DFT results

Q: What does r²SCAN give for Zr2Rh3Si4 (Cmce)?
A: The nearest-neighbour bond length d(Rh–Si) is 2.38 angstrom and the nearest-neighbour bond length d(Zr–Si) is 2.83 angstrom.

Q: What does r²SCAN give for NiIn6 (P4/mmm)?
A: The principal component of the electric field gradient at the nickel site is -0.65 ×10²¹ V/m², the Ni-site field-gradient asymmetry parameter is 0.00, the absolute value of the nuclear quadrupole coupling constant of nickel is 2.53 MHz and the max. NQR freq. (Ni) is 1.26 MHz.